Task: estimate the rev-vdW-DF2//r²SCAN+rVV10 result for the reaction O-W(NtBu)2(NMe2)* + NH2 → O-W(NtBu)2(NMeCH2)* + NH3 (hydrogen abstraction by a radical; following O-H* + W(NtBu)2(NMe2)2 → O-W(NtBu)2(NMe2)* + HNMe2; the grafted W is bonded to one O of the surface) on OH-terminated α-cristobalite SiO2(101) with 4.9 OH nm⁻² as single silanols (1.63 nm² cell) (remark: not checked against measurements; no other adsorption site was searched).
Answer: E(pre-reaction complex) − E(surface) − E(gas-phase reactant) -0.17 eV

Task: estimate the r²SCAN+rVV10 result for the etch step H2O2(g) → H2O (near the surface, with no covalent bond to it) + O (on the site's own Si and its neighbour Si), with the surface's Si-Si (the named bond) parted (the first reaction of H2O2 near the Si-Si chain bond of (*Si)(*SiH)2SiH) on H-covered Si(110) with one adatom bound to each topmost Si (1.25 nm² cell) (remark: not checked against measurements).
Answer: E_ads = E(surface + reactant) − E(surface) − E(reactant) -0.20 eV and product energy minus the sum of the isolated reactant energies -4.82 eV

Q: What does HSE06-D3(BJ)//r²SCAN+rVV10 give for the reaction N-SiMe(NMe2)2* + NH3 → N-SiMe(NH2)(NMe2)* + HNMe2 (co-reactant's ligand exchange; following N-H* + SiMe(NMe2)3 → N-SiMe(NMe2)2* + HNMe2; the grafted Si is bonded to one NH of the surface) on (0001) face of β-Si3N4 bearing 6.0 NH2 and 6.0 NH per 100 Å² (1.50 nm² cell) (remark: not checked against measurements)?
A: The E(pre-reaction complex) − E(surface) − E(gas-phase reactant) is -0.39 eV, the reaction energy from separated reactants to separated products is 0.02 eV, the reaction energy from isolated reactants to adsorbed products (before desorption) is -0.35 eV and the ΔE for desorption of the volatile product is 0.37 eV.

Q: What does RPBE//r²SCAN+rVV10 give for the etch step (*Ge)3GeBr + HCl(g) → (*Ge)2GeBrCl + *GeH (HCl breaking the Ge-Ge back bond) on Ge(111) with every top Ge atom bearing a single H (1.25 nm² cell) (remark: not checked against measurements)?
A: The E_ads of the reactant prior to reaction (more negative = stronger binding) is -0.02 eV and the reaction energy with the separated reactants as the zero of energy is 1.11 eV.

Task: estimate the RPBE//r²SCAN+rVV10 result for the etch step COF2(g) → CO (on 1 C) + 2 F (each on 1 Si) (COF2 breaking its C-F bond) on bare 4H-SiC (11-20) slab (1.07 nm² cell) (remark: not checked against measurements).
Answer: E_ads of the reactant prior to reaction (more negative = stronger binding) 0.14 eV and reaction energy with the separated reactants as the zero of energy -3.95 eV

Q: What does ωB97M-V//r²SCAN+rVV10 give for the reaction S-H* + SiH3(NiPr2) → S-SiH3* + HNiPr2 (first ligand exchange) on zinc-blende ZnS(110), one H2S per top Zn site, one third split into SH and H (1.22 nm² cell) (remark: not checked against measurements; the reference surface relaxed to a lower form)?
A: The adsorption energy before reaction, E(adsorbed) − E(separated) is -0.55 eV, the reaction energy from separated reactants to separated products is 0.50 eV, the reaction energy at the most stable site found, from separated reactants to separated products is -0.41 eV, the reaction energy from separated reactants to adsorbed products, before desorption is -0.76 eV and the energy cost of desorbing the gaseous product from the surface is 1.26 eV.

Task: estimate the ωB97M-V//r²SCAN+rVV10 result for the ligand transfer F* + GaCl3 → Cl* + GaFCl2, which hands Cl to a top Al atom (originally bonded to 2 O and 2 F) on amorphous-phase Al2O3, θ(F) = 7.2 nm⁻² (1.11 nm² cell) (remark: not checked against measurements; one patch of a glass that a learned potential made; the surface is metastable, as it has a lower form).
Answer: E_ads of the reactant prior to reaction (more negative = stronger binding) -1.52 eV, reaction energy from the separated reactants to the separated products 0.57 eV, reaction energy from the separated reactants to the adsorbed products, before desorption -0.49 eV and desorption energy of the gaseous reaction product 1.06 eV

Task: estimate the r²SCAN+rVV10 result for the reaction SbH3(g) → SbH2* + H* (dissociative adsorption; SbH2 goes to the In atom and H to the As atom) at two bonded surface atoms (bare In and bare As) on clean (110)-oriented InAs surface (1.57 nm² cell) (remark: not checked against measurements).
Answer: adsorption energy before reaction, E(adsorbed) − E(separated) -0.60 eV, reaction energy with the separated reactants as the zero of energy, to the product -0.58 eV and reaction energy at the most stable site found, from separated reactants to product -0.93 eV

Task: estimate the RPBE//r²SCAN+rVV10 result for the ligand transfer F* + TiCl4 → Cl* + TiFCl3, which hands Cl to a top Zr atom (originally bonded to 5 F and 3 O; already with 1 Cl in place of as many F) on F-covered monoclinic ZrO2(-111), 18.0 F atoms/nm² (1.33 nm² cell) (remark: not checked against measurements; the starting surface has a lower form; the surface is metastable, as it has a lower form).
Answer: E_ads of the reactant prior to reaction (more negative = stronger binding) 0.35 eV and reaction energy from the separated reactants to the adsorbed products, before desorption 1.64 eV

Task: estimate the r²SCAN+rVV10 result for the reaction O-HfCl3* + H2O → O-HfCl2(OH)* + HCl (co-reactant's ligand exchange; following O-H* + HfCl4 → O-HfCl3* + HCl; the grafted Hf is bonded to one O and one OH of the surface) on amorphous InGaZnO4 with a surface OH concentration of 6.9 per nm² (1.16 nm² cell) (remark: not checked against measurements; one patch of a glass that a learned potential made; other bonds change too; the reference surface relaxed to a lower form).
Answer: adsorption energy before reaction, E(adsorbed) − E(separated) -1.24 eV, reaction energy from separated reactants to separated products 0.34 eV, reaction energy from separated reactants to adsorbed products, before desorption -0.27 eV and energy cost of desorbing the gaseous product from the surface 0.61 eV

Task: estimate the r²SCAN+rVV10 result for the ligand transfer F* + SOCl2 → Cl* + SOFCl, which hands Cl to a top Li atom (originally bonded to 5 F) on LiF(100) (1.18 nm² cell) (remark: not checked against measurements).
Answer: E_ads of the reactant prior to reaction (more negative = stronger binding) -0.44 eV, reaction energy from the separated reactants to the separated products 0.24 eV, reaction energy from the separated reactants to the adsorbed products, before desorption -0.23 eV and desorption energy of the gaseous reaction product 0.47 eV

Q: What does HSE06-D3(BJ)//r²SCAN+rVV10 give for the reaction O-H* + ZnEt2 → O-ZnEt* + C2H6 (first ligand exchange) on hydroxylated rutile SnO2 (110) surface with terminal and bridging OH densities of 4.7 and 4.7 nm⁻² respectively (1.29 nm² cell) (remark: not checked against measurements; charge probably enters the slab's conduction band, so it's sensitive to the k-mesh and method; its electronic state is in doubt; sensitive to the slab's thickness; the path was followed in a higher electronic state; the surface has already gained unpaired spins)?
A: The adsorption energy before reaction, E(adsorbed) − E(separated) is -0.71 eV.

Q: What does r²SCAN+rVV10 give for the reaction CH3(g) + H* → CH4(g) (abstraction by a radical) at a surface N atom on H-covered AlN(000-1) (H on three top atoms in four, 1.00 nm² cell) (remark: not checked against measurements)?
A: The E(pre-reaction complex) − E(surface) − E(gas-phase reactant) is -0.21 eV, the reaction energy from separated reactants to separated products is 0.04 eV, the reaction energy from isolated reactants to adsorbed products (before desorption) is -0.14 eV and the ΔE for desorption of the volatile product is 0.19 eV.

Task: estimate the rev-vdW-DF2//r²SCAN+rVV10 result for the reaction H2Se(g) → SeH* + H* (dissociative adsorption; SeH goes to the In atom and H to the P atom) at the two atoms of one dimer (bare In and bare P) on clean InP(001)-2×4 with mixed dimers (2.77 nm² cell) (remark: not checked against measurements).
Answer: E(pre-reaction complex) − E(surface) − E(gas-phase reactant) -0.52 eV and E_rxn of the product vs. separated reactants -1.24 eV

Q: What does RPBE//r²SCAN+rVV10 give for the ligand transfer F* + B(OCH3)3 → OCH3* + BF(OCH3)2, which hands OCH3 to a top Zn atom (originally bonded to 4 F and 1 O) on fluorinated wurtzite ZnO(10-10), with 11.9 F per nm² (1.34 nm² cell) (remark: not checked against measurements; the surface is metastable, as it has a lower form)?
A: The E_ads of the reactant prior to reaction (more negative = stronger binding) is 0.64 eV, the reaction energy from the separated reactants to the separated products is -0.04 eV, the reaction energy from the separated reactants to the adsorbed products, before desorption is 1.26 eV and the desorption energy of the gaseous reaction product is -1.30 eV.